Simulation summary

- monoclinic ZnTiAs₂S₈ in C2, monoclinic: r2SCAN meta-GGA (remark: doubtful: it includes the strain energy of another functional's geometry) enthalpy of formation -0.48 eV atom⁻¹
- ZrTiPt2Si4 in Pm: DFT (PBE) enthalpy of formation -0.53 eV atom⁻¹